DFT results

r²SCAN predicts that the (211) surface of K2Sn2O3 in I213 (ending in O (out of KSnO) over Sn and, on the other side, ending in KSn (out of KSnO) over 2 O) has an average surface energy of 0.58 J m⁻², a lowest empty surface level below the bottom of the conduction band of 0.93 eV and an average isotropic surface stress (positive = tensile) of -0.1 N/m. r²SCAN predicts that the (110) facet of Pd2PbBi in Cm (outermost layer Pd, subsurface Bi and, on the other side, outermost layer Pd, subsurface Pb) has an average surface energy of 0.66 J m⁻² and an average isotropic surface stress (positive = tensile) of 1.4 N/m. r²SCAN predicts that the (100) facet of La2Ag3InGa4 in P-4m2 (outermost layer LaAg2Ga2, subsurface LaAgInGa2 and, on the other side, outermost layer LaAgInGa2, subsurface LaAg2Ga2) has an average surface energy of 1.08 J m⁻² and an average isotropic surface stress (positive = tensile) of 1.6 N/m. r²SCAN gives the (112) facet of Hf3SiO8 in I-42m (outermost layer 3 O, subsurface O and Hf3Si and, on the other side, outermost layer O, subsurface O and 2 O) an average surface energy of 1.51 J m⁻², an occupied surface-state level above the bulk VBM of 1.22 eV, a lowest empty surface level below the bottom of the conduction band of 0.34 eV and an average isotropic surface stress (positive = tensile) of 2.5 N/m. r²SCAN predicts that the (11-20) facet of Y6Ni20P13 in P-6 (outermost layer YP, subsurface Ni and Ni and, on the other side, outermost layer Ni3P, subsurface Ni) has an average surface energy of 1.74 J m⁻² and an average isotropic surface stress (positive = tensile) of 0.7 N/m. r²SCAN gives the (100) surface of LaNiBi in F-43m (ending in Ni over LaBi and, on the other side, ending in LaBi over Ni) an average surface energy of 0.87 J m⁻², an occupied surface-state level above the bulk VBM of 0.24 eV, a lowest empty surface level below the bottom of the conduction band of 0.15 eV and an average isotropic surface stress (positive = tensile) of -0.3 N/m. r²SCAN predicts that the (100) facet of Ca3Co4P4 in I-43m (outermost layer half a layer of Ca, subsurface 2 Co) has an average surface energy of 1.34 J m⁻² and an average isotropic surface stress (positive = tensile) of 1.1 N/m. r²SCAN predicts that the (100) facet of CaMg4Au in Pmma (outermost layer Mg, subsurface Mg and CaMgAu and, on the other side, outermost layer Mg, subsurface CaMgAu) has an average surface energy of 0.86 J m⁻² and an average isotropic surface stress (positive = tensile) of 0.4 N/m. r²SCAN gives the (110) facet of MnNi4 in I4/m (outermost layer Mn, subsurface Ni and, on the other side, outermost layer Ni, subsurface Ni, Ni and Ni) an average surface energy of 2.38 J m⁻² and an average isotropic surface stress (positive = tensile) of 2.3 N/m. r²SCAN gives the (001) surface of ScZr6In in P4/mmm (ending in 2 Zr over ZrIn and, on the other side, ending in ScZr over 2 Zr) an average surface energy of 1.56 J m⁻² and an average isotropic surface stress (positive = tensile) of 1.6 N/m. r²SCAN gives the (001) surface of ZrNi2Si2 in I4/mmm (ending in Zr over Si and, on the other side, ending in Si over 2 Ni) an average surface energy of 2.28 J m⁻² and an average isotropic surface stress (positive = tensile) of -0.6 N/m. r²SCAN predicts that the (111) surface of Heusler Ni2NbGa in Fm-3m (ending in Ga over Ni and, on the other side, ending in Ni over Nb) has an average surface energy of 2.18 J m⁻² and an average isotropic surface stress (positive = tensile) of 0.3 N/m. r²SCAN predicts that the (10-1) facet of Ti3Ni4P4 in Pm (outermost layer P, subsurface Ti and, on the other side, outermost layer TiP, subsurface Ti) has an average surface energy of 2.08 J m⁻² and an average isotropic surface stress (positive = tensile) of 1.0 N/m. r²SCAN gives the (10-11) facet of Li9Al4Sn5 in P-3m1 (outermost layer half a layer of Sn, subsurface Li and, on the other side, outermost layer half a layer of Sn, subsurface Li and Li) an average surface energy of 0.50 J m⁻² and an average isotropic surface stress (positive = tensile) of 1.4 N/m. r²SCAN gives the (001) facet of SrPdGe3 in I4mm (outermost layer Sr, subsurface Ge and, on the other side, outermost layer Pd, subsurface 2 Ge) an average surface energy of 0.99 J m⁻² and an average isotropic surface stress (positive = tensile) of 0.1 N/m. r2SCAN+rVV10 gives the (100) surface of Ba12Ga3O4 in Im-3 (ending in Ba4Ga2 (out of Ba4Ga3) over 2 Ba and, on the other side, ending in Ga (out of Ba4Ga3) over 2 Ba) an average surface energy of 0.59 J m⁻² and an average isotropic surface stress (positive = tensile) of 0.5 N/m. r²SCAN gives the (101) surface of BaZrO3 in Imma (ending in BaO over ZrO2 and, on the other side, ending in ZrO2 over BaO) an average surface energy of 1.17 J m⁻², an occupied surface-state level above the bulk VBM of 0.75 eV and an average isotropic surface stress (positive = tensile) of 1.7 N/m. r²SCAN gives the (111) facet of filled skutterudite LaFe4Sb12 (outermost layer 4 Fe, subsurface 3 Sb and, on the other side, outermost layer 3 Sb, subsurface LaSb6) an average surface energy of 0.91 J m⁻² and an average isotropic surface stress (positive = tensile) of 0.4 N/m. r²SCAN predicts that the (131) facet of HfZr2NiIr2Ga3 in Amm2 (outermost layer NiGa, subsurface ZrGa2 and, on the other side, outermost layer 2 Ir, subsurface HfZr) has an average surface energy of 1.77 J m⁻² and an average isotropic surface stress (positive = tensile) of 2.2 N/m. r²SCAN gives the (0001) facet of kappa-phase Zr9Mo4O3 (outermost layer 3 Zr, subsurface MoO3 and, on the other side, outermost layer Zr3Mo3, subsurface 3 Zr) an average surface energy of 2.14 J m⁻² and an average isotropic surface stress (positive = tensile) of 2.9 N/m. r²SCAN predicts that the (101) surface of ScTiCu4In2 in P4/mmm (ending in Cu over Cu and 2 In and, on the other side, ending in ScTi over Cu) has an average surface energy of 1.69 J m⁻² and an average isotropic surface stress (positive = tensile) of 1.3 N/m. r2SCAN+rVV10 predicts that the (101) facet of CuInSnSe4 in I-4 (outermost layer half a layer of Se, subsurface Cu and, on the other side, outermost layer half a layer of Se, subsurface Se and In) has an average surface energy of 0.65 J m⁻² and an average isotropic surface stress (positive = tensile) of 0.3 N/m. r²SCAN predicts that the (001) facet of In2O(PO4) in P-1 (outermost layer O, subsurface In and, on the other side, outermost layer O, subsurface In and In) has an average surface energy of 0.88 J m⁻², an occupied surface-state level above the bulk VBM of 0.30 eV, a lowest empty surface level below the bottom of the conduction band of 0.70 eV and an average isotropic surface stress (positive = tensile) of 0.6 N/m. r²SCAN predicts that the (311) facet of cubic Si3N4 (outermost layer 2 N (out of 3 N), subsurface N and, on the other side, outermost layer N (out of 3 N), subsurface Si) has an average surface energy of 3.26 J m⁻² and an average isotropic surface stress (positive = tensile) of 0.7 N/m. As measured, Si3N4 (phase not stated) has a mean surface energy of 1.8 J/m² (clean powder). r²SCAN gives the (001) facet of Y5Mg4Pd in P4/mmm (outermost layer Y, subsurface Mg, Y, Mg, Y and Pd and, on the other side, outermost layer Mg, subsurface Y, Mg, Y and Pd) an average surface energy of 1.01 J m⁻² and an average isotropic surface stress (positive = tensile) of 1.2 N/m. r2SCAN+rVV10 gives the (110) facet of MgHg2CdS4 in I-42m (outermost layer Hg2S2, subsurface MgCdS2 and, on the other side, outermost layer MgCdS2, subsurface Hg2S2) an average surface energy of 0.52 J m⁻², an occupied surface-state level above the bulk VBM of 0.18 eV and an average isotropic surface stress (positive = tensile) of 0.2 N/m. r²SCAN predicts that the (010) facet of Zr3GaC in Cmcm (outermost layer 2 Zr, subsurface Zr and, on the other side, outermost layer 2 Ga, subsurface 2 Zr) has an average surface energy of 2.01 J m⁻² and an average isotropic surface stress (positive = tensile) of 1.0 N/m. r²SCAN gives the (101) facet of Fe2Pt3 in Fdd2 (outermost layer Pt, subsurface FePt and, on the other side, outermost layer FePt, subsurface FePt and Pt) an average surface energy of 1.85 J m⁻² and an average isotropic surface stress (positive = tensile) of 3.0 N/m. r²SCAN gives the (101) facet of Ni2RhS4 in Imma (outermost layer Ni, subsurface Ni and 3 S and, on the other side, outermost layer Ni, subsurface 3 S) an average surface energy of 0.84 J m⁻² and an average isotropic surface stress (positive = tensile) of -0.4 N/m. r²SCAN predicts that the (100) surface of ZnIn4Ga in I422 (ending in ZnGa over 2 In and, on the other side, ending in 2 In over 2 In) has an average surface energy of 0.49 J m⁻² and an average isotropic surface stress (positive = tensile) of 1.4 N/m. r²SCAN predicts that the (101) surface of Sc6MgIn in P4/mmm (ending in ScMg over 2 Sc and, on the other side, ending in 2 Sc over ScIn) has an average surface energy of 1.36 J m⁻² and an average isotropic surface stress (positive = tensile) of 1.0 N/m. r²SCAN gives the (100) facet of Pd21Ge8 in I4_1/a (outermost layer PdGe, subsurface 2 Pd and, on the other side, outermost layer Ge, subsurface Pd) an average surface energy of 1.44 J m⁻² and an average isotropic surface stress (positive = tensile) of 1.4 N/m.